Simulation summary

We ran ωB97M(2)//PBE0-D3(BJ) on the gas-phase reaction Ge(OMe)4 + H2S → Ge(OMe)3(SH) + MeOH (remark: not checked against measurements; the barrier from the reactants' complex may be much higher) and found that its one-step activation enthalpy at 298 K relative to the separated reactants is 74.8 kJ mol⁻¹.
When wurtzite-structure Al0.75Sc0.25N with 4.17% of its cation sites occupied by Lu (fully relaxed, single Al34Sc12Lu2N48 SQS) is calculated with HSE06 on r2SCAN+rVV10 geometries (remark: this method missed its lab check), the calculated band gap (counting any defect levels) is 4.76 eV.
When a surface Al atom (bonded to 3 O, and to F of the adsorbate; 2.8 Å below the adsorbate-free surface's top heavy atom) beside reacted XeF2 (split into Xe (with no bond to the surface) and 2 × F (on Al)) on amorphous Al2O3 with 7.2 F per nm² (coverage 0.90 per nm²) is calculated with r2SCAN ΔSCF on r2SCAN+rVV10 geometries (remark: its lab check passed, but had no case like this; one small patch, and a learned potential made the glass; the surface is metastable, as it has a lower form; other products may be lower), the Al 2p3/2 core-level shift with respect to the substrate line is 1.01 eV, the initial-state Al 2p3/2 chemical shift referenced to the substrate signal is 0.72 eV and the final-state contribution to the Al 2p3/2 core-level shift relative to the substrate peak is 0.29 eV.
When an isolated pair of neutral Rh and Ba atoms (lowest electronic state found, spin-unrestricted) is calculated with scalar-relativistic r2SCAN, the 2M_S at R = 0.8 Å is 3, the 2M_S at R = 0.9 Å is 1, the 2M_S at R = 1 Å is 1, the 2M_S at R = 1.1 Å is 1, the 2M_S at R = 1.2 Å is 1 and the 2M_S at R = 1.3 Å is 1.
When one Ne atom in organosilicate glass (SiCOH) with CH3/Si = 1/3 (Si30C10O55H30 model) (in the limiting constriction of one cell, whose centre lies 2.1 Å from the nearest atom of the undistorted network, shortest contact 2.25 Å for Ne···H) is calculated with transition-state theory on r2SCAN+rVV10 (remark: not checked against measurements; the glass is a bond-switching model; uncertain by an order of magnitude or more; a real film may be far more permeable), the log₁₀ gas permeability in mol·m/(m²·s·Pa), that cell, dilute limit, 25 °C is -15.2, the log₁₀ gas permeability in mol·m/(m²·s·Pa), that cell, dilute limit, 200 °C is -14.5 and the log₁₀ gas permeability in mol·m/(m²·s·Pa), that cell, dilute limit, 400 °C is -14.1.
We ran HSE06 on r2SCAN geometries on an In atom (neighbours O at 2.04, 2.04, 2.12 and 2.13 Å; nearest metal Zn at 3.08 Å; 2.44 Å from the defect) at an O vacancy (charge +1; the missing O was bonded to 2 In, 1 Ga and 1 Zn; nearest metals Zn at 2.2 Å, In at 2.2 Å, In at 2.4 Å, Ga at 2.8 Å and Zn at 3.2 Å) in amorphous InGaZnO4 (a-InGaZnO4) (remark: not checked against measurements; a learned potential made the glass; it may ionize in a larger cell; this method's Ga and In couplings were 30 to 70% too small in two measured radicals; the isotropic part lacks core polarization; this form is never the stable one in HSE06) and found that its isotropic hyperfine constant A_iso of ¹¹⁵In is 326 MHz, its principal value of A(¹¹⁵In) with the smallest magnitude is 314 MHz, its principal hyperfine parameter Aii of ¹¹⁵In (second largest in magnitude) is 316 MHz and its A_max(¹¹⁵In) (hyperfine principal value of largest magnitude) is 348 MHz.
When Ta on B's site in BN (F-43m) (neutral, 2 unpaired electrons) is calculated with HSE06 (remark: the force constants are rough), the spring constant along the Ta–N axis for each of the 4 nearest N atoms is 27.8 eV/Å².
When the reaction O-H* + Hf(NMe2)4 → O-Hf(NMe2)3* + HNMe2 (Hf(NMe2)4 = tetrakis(dimethylamido)hafnium) at a full inhibitor layer of acetylacetone (enol) (bound by Hacac + OH* → C5H7O2* + H2O; 3.0 per nm²) on monoclinic ZrO2(-111), hydroxylated (4.5 bridging OH per nm²) (surface cell area 1.33 nm²) is calculated with r2SCAN+rVV10 (remark: not checked against measurements), the ΔE, separated reactants → adsorbed products is 1.92 eV.
When HfO2 in the tetragonal P42/nmc phase with 6.25% scandium and 3.12% tungsten substitution on the cation sublattice (fully relaxed, single Hf29Sc2WO64 SQS) is calculated with PBEsol (remark: the same calculation in r2SCAN+rVV10 missed its lab check; linear only in small fields; functionals disagree widely), the one third of the trace of the static dielectric tensor at fixed strain is 73.7, the minimum principal value of the static relative permittivity tensor at fixed strain is 19.7, the intermediate principal low-frequency dielectric constant at constant strain, ionic plus electronic is 83.9 and the largest principal static dielectric constant at fixed strain is 117.6.
When interstitial H in cubic BAs (F-43m) (in the lowest form on its migration path) is calculated with HSE06 (remark: not checked against measurements), the lowest diagonal component of the elastic dipole tensor in its principal axes, for charge state -1 and a Fermi level at the valence band edge (positive if it swells the crystal) is 3.4 eV, the P2 (principal elastic dipole components ordered P1 ≤ P2 ≤ P3, positive = expansive), q = -1, EF = E_VBM is 3.4 eV and the largest elastic dipole eigenvalue at charge -1, Fermi energy at the valence-band maximum (positive if the lattice expands) is 10.6 eV.
When the reaction Ru(dmbd)(CO)3 → C9H9O3Ru* + H* (by C-H scission; Ru(dmbd)(CO)3 = tricarbonyl(2,3-dimethylbutadiene)ruthenium) on OH-terminated a-MoO3 (4.1 OH/nm²) as a model for molybdenum native oxide (surface cell area 1.46 nm²) is calculated with rev-vdW-DF2//r2SCAN+rVV10 (remark: not checked against measurements; one patch of a glass that a learned potential made), the ΔE, separated reactants → adsorbed products is -0.50 eV.
When the gas-phase dissociative electron attachment e⁻ + SiEt3Cl → SiEt3⁻ + Cl is calculated with B2GP-PLYP-D3(BJ)//ωB97X-D3(BJ) (remark: not checked against measurements), the thermochemical threshold at 0 K is 4.12 eV.
We ran HSE06 on r2SCAN geometries on a Ga atom (bonded to 5 O at 1.89 to 2.10 Å) in amorphous mixed oxide of indium, gallium and zinc in the atomic proportions 4:2:3 (undefected host, quenched structure no. 5) (remark: such values missed their lab check; a learned potential made the glass; the sign means little, as η is near 1) and found that its ⁷¹Ga QCC (C_Q) is 8.8 MHz.
When a single Li atom adsorbed on unsupported monolayer h-BN with an O-substituted B vacancy (3 rim sites occupied by O) is calculated with RPBE on r2SCAN+rVV10 geometries (remark: not checked against measurements), the activation energy for penetration of the sheet from the site where it lands is 1.05 eV.
We ran B3LYP-D4/C-PCM on the second transition state in the aqueous cleavage of the Si-F bond of Si(OSiH3)2(OH)-F (a cluster model of fluorinated SiO2) by acid hydrolysis with H3O⁺ (3 further explicit waters, etchant at 1 mol/L, associative path; at this point: Si-F breaks and H transfer) and found that its Si–F distance to the leaving group is 2.147 Å and its abs(ν_imag) is 240 cm^-1.
When the gas-phase protolysis SiH(CH3)3 + HCOOH → Si(CH3)3(OCHO) + H2 is calculated with PBE0-D3(BJ)//ωB97X-D3(BJ), the reaction enthalpy ΔHr (298 K) is -90.0 kJ mol⁻¹.
We ran PBEsol + Boltzmann transport with a constant relaxation time on cubic palladium triphosphide (No. 204) (crystal structure from r2SCAN) (remark: the same calculation in r2SCAN missed its lab check on Hall coefficients for a constant mean free path) and found that its ordinary Hall coefficient for ωcτ ≪ 1 at 295 K (RH < 0 for electrons) is 4.12 ×10⁻¹⁰ m³/C.
We ran transition-state theory on HSE06//r2SCAN+rVV10 with r2SCAN+rVV10's prefactor on one adsorbed Ti atom on the bare (10-10) surface of GaN (remark: the same calculation in r2SCAN+rVV10 missed its lab check on barriers; the adatom is metastable, as it's lower once it enters or rearranges the surface; assumes that the spin changes freely along the path) and found that its surface-diffusion hop rate per path, lowest-barrier direction, 25 °C is 35 s⁻¹, its surface-diffusion hop rate per path, lowest-barrier direction, 100 °C is 6800 s⁻¹, its surface-diffusion hop rate per path, lowest-barrier direction, 250 °C is 2.7e+06 s⁻¹ and its surface-diffusion hop rate per path, lowest-barrier direction, 400 °C is 7.6e+07 s⁻¹.
When the reaction MoCl5 → MoCl5* (between the inhibitors) at a full inhibitor layer of methanethiol (bound by MeSH → CH3S* + ½ H2; 6.2 per nm²), less one molecule per cell, on TiN(100) (clean surface) (10 Pa gas pressure, 1.78 nm² cell) is calculated with transition-state theory on optB88-vdW//r2SCAN+rVV10 (remark: not checked against measurements; from a constrained structure, not a true saddle; its electronic state is in doubt; the adsorbed precursor is ionized, so this holds only at about one per cell; the product can fall back, so it assumes a further step that takes 1 s; the top may be a constrained point on the way into the layer; with estimated vibrations), the common logarithm of the net per-site reaction rate in s⁻¹ at 250 °C, competition from other reactions ignored is 3.7, the common logarithm of the net per-site reaction rate in s⁻¹ at 400 °C, competition from other reactions ignored is -0.2 and the common logarithm of the net per-site reaction rate in s⁻¹ at 550 °C, competition from other reactions ignored is -2.9.
We ran HSE06-D3(BJ)//r2SCAN+rVV10 on the reaction N-H* + MoO2Br2 → N-MoOBr2(OH)* on amorphous Si3N4 with 4.3 NH2 and 4.3 NH per nm² (1.16 nm² cell) (remark: r2SCAN+rVV10 missed its lab check on barriers; a lower path may exist; its edge-sharing tetrahedra may be unusually reactive; one patch of a glass that a learned potential made; the slab has a lower form) and found that its surface reaction barrier starting from the adsorbed state is 0.82 eV and its ΔETS (vs. separated reactants) is -0.97 eV.
When Ru on Si's site in NiSi (Pnma) is calculated with RPBE + defect scattering theory (remark: not checked against measurements), the isotropic average of the dilute-limit defect resistivity per at.% is 27.5 μΩ cm per at.%.
We ran r2SCAN (VASP) on As_Ga at the (110) APB in cubic gallium(III) arsenide (No. 216) (laterally displaced from the ideal structure, net charge 0 e (e > 0)) and found that its Bader charge of As at the site nearest the fault plane is -0.2 e, its minimum As–As separation at the site nearest the fault is 2.441 Å, its off-site shift Δr(As) at the site closest to the fault is 1.28 Å, its Bader charge on As in the bulk-like region far from the fault is 0.2 e, its minimum As–As separation far from the fault plane is 2.599 Å and its As off-site displacement (far from the fault plane) is 0.00 Å.
When the reaction Mo((CH3)3CN)2(N(CH3)2)2* → Mo((CH3)3CN)2(CH3NCH2)(N(CH3)2)* + H* on Mo(110) precovered with 9.1 H per nm² (supercell area of 1.75 nm²) is calculated with harmonic transition-state theory on r2SCAN+rVV10//rev-vdW-DF2 (remark: the same calculation in rev-vdW-DF2 missed its lab check on clean surfaces' barriers; may be too fast, as any rise to the separated fragments isn't counted), the log10(kf/s⁻¹) at 200 °C is 9.8, the log10(kf/s⁻¹) at 300 °C is 10.4, the log10(kf/s⁻¹) at 400 °C is 10.8 and the log10 of the reactive sticking coefficient at 300 °C, neglecting site blocking by the layer is 0.0.
When the removal of one surface atom as SiF3(g) on Si(100)-(2×1), with one H on each dimer atom, after adsorbing 2.5 HF per nm² (1.18 nm² cell) is calculated with RPBE//r2SCAN+rVV10 (remark: not checked against measurements; a rebuilt layer, which a real surface needn't reach; an upper bound), the lowest-energy removal cost among the sites examined, any ligands taken off the surface is 1.89 eV.